First-principles data

r2SCAN+rVV10 predicts that the reaction Mo(CO)6 → Mo(CO)5* + CO* at a full inhibitor layer of ethanol (bound by EtOH → C2H5O* + ½ H2; 6.7 per nm²), less one molecule per cell, on clean (100) surface of TiN (surface cell area 1.78 nm²) has a Bader partial charge on the reacting Ti atom in the transition-state structure of 1.87 e, a Bader partial charge on the reacting Mo atom in the transition-state structure of 1.42 e and a Bader partial charge on the reacting C atom in the transition-state structure of 0.68 e.
r2SCAN+rVV10 gives the reaction Hf(NEtMe)4 → Hf(NEtMe)3* + NEtMe* (Hf(NEtMe)4 = tetrakis(ethylmethylamido)hafnium) on clean (100) surface of TiC (surface cell area 1.21 nm²) (remark: crowded by its periodic images) a Bader partial charge on the reacting Ti atom in the transition-state structure of 1.84 e, a Bader partial charge on the reacting Hf atom in the transition-state structure of 2.29 e and a Bader partial charge on the reacting N atom in the transition-state structure of -1.16 e.